Calculated properties

| Formula | Symmetry | Case | Theory | Remark | Result |
|---|---|---|---|---|---|
| RbAgTl2BrCl3 | Pm, monoclinic | - | PET-OMAD-S (machine-learned potential) | without LO-TO splitting | top zone-centre optical mode 204 cm-1 |
| SnSi7 | R3m, rhombohedral | - | PBE0 | - | calculated energy band gap 1.1 eV |
| K2HfF4BrCl | Cm, monoclinic | - | DFT (r2SCAN) | doubtful: the cell and its end members may not have kept one structure | K2HfF4Cl2–K2HfF4Br2 mixing energy (C2/m endmembers as reference) 1.434 meV atom⁻¹ |
| TiTaNbIr | F-43m, cubic | -1% equibiaxial strain in (001) | WC | - | calculated energy band gap 0.0 eV |
| Pd2In3 | P-3m1, trigonal | uniaxial [0001] strain of +1.2% | r2SCAN+SOC | doubtful | ΔE vs. the undeformed cell 1.129 meV atom⁻¹ |
| LaNiBi | P63/mmc, hexagonal | - | DFT-PBEsol | - | crystallographic density Dx 9.340 g/cc; ⟨dNN⟩ 2.834 angstrom; lattice parameter a 4.489 angstrom; c lattice constant 8.283 angstrom; mean Bi-site bond distance (CN = 3) 2.592 angstrom |
| BaScIn2 | P4/mmm, tetragonal | lattice fixed to that of BaYIn2 | hybrid DFT (HSE06) | - | calculated energy band gap 0.0 eV |
| Mo5NbRh2 | P-4m2 | - | DFT-PBEsol | - | lowest optical-branch frequency at the BZ center (negative for an imaginary mode) 83.90 cm-1 |
| Mg2Sn2P3As | C2 | - | HISS | - | electron band mass 0.17 m_e |
| WNi2 | Immm, orthorhombic | - | rev-vdW-DF2 | - | electronic density of states near the Fermi level (within about 0.2 eV) 0.605 states/eV per atom; Fermi-surface average of vF 4.159 10⁵ m/s |
| Ru5Ni | P-6m2, hexagonal | at 20 GPa | hybrid DFT (HSE06) | - | V/N 12 Å³/atom |
| RuNiP | P-62m, hexagonal | - | MACE-MPA-0 (machine-learned potential) | - | E_form -0.5 eV per atom |
| rhombohedral perovskite BiAlO3 | - | - | DFT (r2SCAN) | - | V/N 11 Å³/atom |
| LiYRhP | F-43m, cubic | - | PBEsol on HSE06 bands + spin-orbit coupling | doubtful | μn (directional avg., T = 300 K) 57.65 cm²/Vs |
| B2Al4AsSb5 | P3m1, trigonal | - | DFT-PBEsol | - | V/N 24 Å³/atom |
| Sn3CdO4 | Amm2, orthorhombic | lattice fixed to that of Sn3ZnO4 | r2SCAN+rVV10 | - | ⟨dNN⟩ 2.162 angstrom; mean Cd-site bond distance (CN = 4) 2.255 angstrom |
| Mg2SiGeSb4 | I-4, tetragonal | - | hybrid DFT (HSE06) | - | E_form -0.1 eV per atom |
| CaTaGe | P4/nmm | - | PET-OMAD-S (machine-learned potential) | - | lowest optical-branch frequency at the BZ center (negative for an imaginary mode) 118.8 cm-1 |
| Ta5V | Cmmm, orthorhombic | - | DFT (r2SCAN) | - | electron-phonon mass enhancement parameter λ 1.138; conduction-electron mean free path at 300 K 2.398 nm |
| Mg2Pb3S3Se2 | R-3m, rhombohedral | - | HISS | - | calculated min. direct gap 1.623 eV |
| MoWSe6 | C2/m, monoclinic | - | hybrid DFT (HSE06) | - | WSe3–MoSe3 mixing energy (Im-3 endmembers as reference) 1.493 meV atom⁻¹ |
| LiSrCuCl6 | P312, trigonal | - | TM | - | net spin moment 0.2 μB/atom |
| LuSc2F9 | R-3, rhombohedral | - | B1WC | - | calculated energy band gap 7.9 eV |
| KLiIn2Se4 | I-4, tetragonal | - | DFT-PBEsol | - | lowest optical-branch frequency at the BZ center (negative for an imaginary mode) 45.94 cm-1; ε∞ (isotropic average) 5.876; zero-frequency electronic refractive index (directional average) 2.424 |